Within a dielectric-dependent hybrid+SOC, the LaScO₃/LaInO₃ heterojunction grown on PbZrO₃(001) (remark: this method failed a lab check: barrier for electrons) is found to have a conduction-band edge of the second layer above that of the first layer of -1.180 eV.
InAlAs₂(001) with a CoZn₁₃ overlayer was studied in r2SCAN with HSE06 band edges (remark: this method failed its lab check), where its Schottky barrier height for electrons equals 0.55 eV and its Schottky barrier height for holes equals 0.81 eV.
Within r2SCAN with HSE06 band edges, AlN(0001̄) with a TiGa₃ overlayer (remark: this method failed its lab check) is found to have a Schottky barrier height for electrons of 2.06 eV and a Schottky barrier height for holes of 3.55 eV.
Within HSE06, Ge→Se substitution at the TiGe₂(010)/Ge(001) junction interface (1.24×10¹⁴/cm²) (remark: the contact is strongly strained; an idealized interface; the same calculation in r2SCAN failed its lab check) is found to have a site energy w.r.t. the main interface site (substitutional, bulk-like Ge) of 2.76 eV, an energy for Ge-site substitution in the third atomic layer of Ge with respect to the main interfacial site of 1.56 eV, a ΔE vs. main interface site (Ge site, TiGe₂ atomic layer 1) of 0.00 eV and a site energy when replacing germanium in the interior of TiGe₂, with the main interface site taken as zero of 0.92 eV.
Within r2SCAN with HSE06 band edges, Mo5Si3 on Ga2AsSb(001) (remark: this method failed its lab check) is found to have a Schottky barrier height for electrons of 0.16 eV and a Schottky barrier height for holes of 0.25 eV.
Within r2SCAN+rVV10, orthorhombic Nb₂C(100) on a rhombohedral KSmS₂(101̄1) substrate is found to have a shortest interatomic distance across the interface of 2.49 angstrom and a potential step due to the interface dipole of 0.93 eV.
cubic InP(110)/α-CdP₂(100) was studied in r2SCAN+rVV10 with HSE06 band edges, where its valence-band edge of the film above that of the substrate equals -0.05 eV and its conduction-band edge of the film above that of the substrate equals -0.78 eV.
4H SiC(11-20) on I-42m Cu2ZnGeS4(001) was studied in r2SCAN+rVV10 with HSE06 band edges, where its valence-band edge of the film above that of the substrate equals -0.10 eV and its conduction-band edge of the film above that of the substrate equals 1.38 eV.
Within HSE06, PtSi(110)/Si₀.₅Ge₀.₅(111) interface with Sn substituted for Ge or Si (1.25×10¹⁴/cm²) (remark: the Fermi level reaches a band edge; an idealized interface; the same calculation in r2SCAN failed its lab check) is found to have an n-SBH shift relative to the undoped interface of -0.01 eV.
P-4m2 AlInAs2(001) [zincblende (100)] on I4/mmm Ba3In2O6(001) was studied in r2SCAN+rVV10, where its ideal work of separation equals 0.90 J m-2, its shortest interatomic distance across the interface equals 2.16 angstrom and its potential step due to the interface dipole equals 1.96 eV.
TaB2 on AlGaN2(000-1) was studied in r2SCAN with HSE06 band edges (remark: this method failed its lab check), where its Schottky barrier height for electrons equals 1.83 eV and its Schottky barrier height for holes equals 2.36 eV.
a-SiO₂/largely crystalline HfO₂ with a dipole layer of mixed oxide, 75% Tb plus 25% Pr was studied in r2SCAN with HSE06's opening (remark: a learned potential made the glass; 4f levels left out), where its computed slab band-gap energy equals 4.979 eV.
phosphorene on GeI2 was studied in HSE06 with r2SCAN's spin-orbit shift, where its computed band gap of the bottom layer equals 2.665 eV and its computed band gap of the top layer equals 1.554 eV.
Co(0001) in contact with quartz-structured GeO₂(0001) was studied in r2SCAN+rVV10 (remark: this method failed a lab check: a work of adhesion's change between two substrates), where its ideal work of separation equals 0.40 J m-2, its min(W_sep, 2γ_metal) equals 0.40 J m-2 and its Young–Dupré contact angle equals 147 deg.
3C-SiC(110) with a LaPt₅ overlayer was studied in r2SCAN with HSE06 band edges (remark: this method failed its lab check), where its Schottky barrier height for electrons equals 0.52 eV and its Schottky barrier height for holes equals 1.70 eV.
Within r2SCAN+rVV10, monoclinic ZnWO₄(010) on a trigonal La₂O₃(0001) substrate is found to have an ideal work of separation of 0.76 J m-2, a shortest interatomic distance across the interface of 1.97 angstrom and a potential step due to the interface dipole of 0.78 eV.